Simulation summary

formula  system  functional  remark  result
Ga–Tl pair (neutral atoms, isolated)  lowest electronic state found, relative to the separated-atom limit  scalar-relativistic PBE0  not checked against measurements  interatomic potential at 0.35 Å 8699.9 eV; interatomic potential at 0.4 Å 5981.6 eV; interatomic potential at 0.45 Å 4230.9 eV; interatomic potential at 0.5 Å 3029.6 eV; interatomic potential at 0.6 Å 1594.9 eV; interatomic potential at 0.7 Å 898.4 eV
Kr–Ag pair (neutral atoms, isolated)  lowest electronic state found, relative to the separated-atom limit  scalar-relativistic r²SCAN  not checked against measurements  interatomic potential at 0.7 Å 837.5 eV; interatomic potential at 0.8 Å 515.6 eV; interatomic potential at 0.9 Å 315.6 eV; interatomic potential at 1 Å 195.1 eV; interatomic potential at 1.1 Å 123.3 eV; interatomic potential at 1.2 Å 79.74 eV
an isolated pair of neutral K and W atoms  lowest electronic state found, relative to the separate atoms  scalar-relativistic r²SCAN  not checked against measurements  interatomic potential at 0.7 Å 607.6 eV; interatomic potential at 0.8 Å 366.8 eV; interatomic potential at 0.9 Å 226.2 eV
an isolated pair of neutral C and Zn atoms  lowest electronic state found, relative to the separate atoms  scalar-relativistic PBE0  not checked against measurements  interatomic potential at 0.9 Å 43.14 eV; interatomic potential at 1 Å 27.31 eV; interatomic potential at 1.1 Å 16.99 eV; interatomic potential at 1.2 Å 10.18 eV; interatomic potential at 1.3 Å 5.712 eV; interatomic potential at 1.4 Å 2.819 eV